Simulation summary

crystal & space group & system & theory & remark & result \\
\hline
NbMoCo6 & P-6m2 & - & r²SCAN & - & mean interband ε2 from 800 to 2500 nm 46 \\
VFePd4 & P4/mmm & - & r²SCAN & - & volume 14.4 Å³ per atom \\
La2AgSi & P2_1/m & - & r²SCAN & - & elastic constant (C44) 37.2 GPa; elastic constant (C55) 14.4 GPa; elastic constant (C66) 29.3 GPa; elastic constant (C15) -1.9 GPa; elastic constant (C25) 2.2 GPa; elastic constant (C35) 3.3 GPa \\
orthorhombic CsCu5S3 & - & - & r2SCAN+SOC & - & valence spin splitting 0.00 meV; valence spin splitting coefficient α 0.00 eV Å; conduction spin splitting 0.00 meV; conduction spin splitting coefficient α 0.00 eV Å \\
Ca2Au4ZnSi3 & P-4m2 & - & r²SCAN & - & formation energy -0.52 eV per atom \\
YFe11Si & C2/m & - & r²SCAN & - & plasma frequency 3.47 eV; rms Fermi velocity 3.06 ×10⁵ m/s; resistivity times mean free path 16.1 ×10⁻¹⁶ Ω m²; lowest plasma frequency 3.31 eV; highest plasma frequency 3.73 eV; resistivity times mean free path along best axis 14.4 ×10⁻¹⁶ Ω m² \\
Hf2CoB2 & P4/mbm & - & r²SCAN & - & permittivity at 633 nm (ε1) 8.5; permittivity at 633 nm (ε2) 15 \\
SrFe6Ge6 & P6/mmm & - & r²SCAN & - & formation energy -0.08 eV per atom \\
Ba2Ir2Sn & C2/c & Mössbauer signal from 119Sn nuclei & r²SCAN & - & isomer shift against CaSnO3 or SnO2 (Sn) 1.79 mm/s; quadrupole splitting (Sn) 0.95 mm/s; field gradient Vzz (Sn) -11.4 ×10²¹ V/m²; field gradient's asymmetry (Sn) 0.07 \\
KEuPd4 & F-43m & - & r²SCAN & - & formation energy -0.43 eV per atom \\
BaTiIr & P4/nmm & Mössbauer signal from 193Ir nuclei & r²SCAN & - & isomer shift against Ir metal (Ir) 3.08 mm/s \\
Sr2Ag2In & C2/m & - & r²SCAN & - & mean Bader charge (Sr) 1.32 e; mean Bader charge (Ag) -1.11 e; mean Bader charge (In) -0.42 e \\
Zr2V3Ge4 & P2_1/c & - & r²SCAN & - & states at the Fermi level 0.49 per eV per atom \\
TiV5C6 & C2/m & - & r²SCAN & - & elastic constant (C44) 233 GPa; elastic constant (C55) 233 GPa; elastic constant (C66) 217 GPa; elastic constant (C15) -22.9 GPa; elastic constant (C25) 22.5 GPa; elastic constant (C35) 1.3 GPa \\
C8H10F2N6O3 & P-1 & - & r2SCAN+rVV10 & - & electrons per atom (filled shells, N 2p) 3.8; band centre from the valence band top (filled shells, N 2p) -5.37 eV; electrons per atom (filled shells, F 2p) 5.2; band centre from the valence band top (filled shells, F 2p) -6.30 eV \\
Ba3ZnNb2O9 & P-3m1 & - & r²SCAN & - & electrons per atom (filled shells, O 2p) 5.1; band centre from the valence band top (filled shells, O 2p) -1.85 eV \\
Ni2PtAu & Pmmm & - & r²SCAN & - & mean interband ε2 from 800 to 2500 nm 48 \\
SrMg3Si2 & C2/m & - & r²SCAN & - & formation energy -0.29 eV per atom \\
Cs2CdSnBr6 & Fm-3m & - & r2SCAN+rVV10 & - & formation energy -1.42 eV per atom \\
Ba2CaSe3 & P-3m1 & - & r2SCAN+rVV10 & - & energy above hull 37 meV/atom; cohesive energy 4.80 eV/atom; density 4.71 g/cm³ \\
Mg2IrB6 & Pbam & - & r²SCAN & - & interband ε2 (0.5 eV) 0.98; interband ε2 (0.75 eV) 2.2; interband ε2 (1 eV) 2.6; interband ε2 (1.25 eV) 4.2; interband ε2 (1.5 eV) 7.0; interband ε2 (2 eV) 9.0 \\
PdZn2Al & P6_3/mmc & - & r²SCAN & - & field gradient Vzz (Pd) -4.33 ×10²¹ V/m²; field gradient's asymmetry (Pd) 0.00; quadrupole coupling size (Pd) 69.1 MHz; highest NQR line (Pd) 20.7 MHz; field gradient Vzz (Zn) -2.77 ×10²¹ V/m²; field gradient's asymmetry (Zn) 0.00 \\
Rb3NaIrO4 & C2/c & - & r²SCAN & - & energy above hull 2 meV/atom; cohesive energy 3.80 eV/atom; density 4.75 g/cm³; formation energy with spin-orbit coupling -1.377 eV/atom \\
Ca2Au3Sn5 & Cmc2_1 & - & r²SCAN & - & volume 24.2 Å³ per atom \\
MgPtSi & Pnma & - & r²SCAN & - & elastic constant (C44) 44.8 GPa; elastic constant (C55) 45.0 GPa; elastic constant (C66) 21.6 GPa \\
FeCo4Ga & C2/m & - & r²SCAN & - & volume 11.5 Å³ per atom \\
Mg3Ir5B2 & P4/mbm & - & r²SCAN & elastically unstable & density 13.3 g/cm³ \\
CsNaSnBr6 & P312 & - & r2SCAN+rVV10 & - & formation energy -1.26 eV per atom \\
Ag2ZnGa & Fm-3m & - & r²SCAN & - & reflectance (450 nm) 76 %; reflectance (550 nm) 72 %; reflectance (633 nm) 73 %; reflectance (650 nm) 73 % \\
SrRu2Al9 & P6/mmm & - & r²SCAN & - & interband ε2 (3 eV) 18; interband ε2 (5 eV) 8.6 \\
BaAg2Bi2 & P2_1/m & - & r2SCAN+rVV10 & - & reflectance (450 nm) 47 %; reflectance (550 nm) 44 %; reflectance (633 nm) 42 %; reflectance (650 nm) 42 % \\
HfTi2Te4 & C2/m & - & r2SCAN+rVV10 & - & plasma frequency 1.75 eV; rms Fermi velocity 2.78 ×10⁵ m/s; resistivity times mean free path 46.6 ×10⁻¹⁶ Ω m²; lowest plasma frequency 1.30 eV; highest plasma frequency 2.20 eV; resistivity times mean free path along best axis 27.4 ×10⁻¹⁶ Ω m² \\